atomic I adsorbed on Ru(0001) precovered with 0.6 cymene per nm², 1.59 nm² cell, cymene: p-cymene by rev-vdW-DF2 (remark: this method missed its lab check on clean surfaces; the clean surface's cell may differ in width) → change in E<sub>ads</sub> with respect to the pristine surface (positive = less strongly bound) 0.11 eV